Computed values

compound  space group  method  remark  energy of formation [eV per atom]
RhCd2  P4/mmm  MACE-MPA-0 (machine-learned potential)  -  -0.16
CaLa2Ru  R-3m  r2SCAN+rVV10  doubtful: it includes the strain energy of another functional's geometry  -0.12
SrPH  R3m  GGA-PBEsol  -  -0.79
AgInGa4Te2S2Se4  P2  LDA  -  -0.47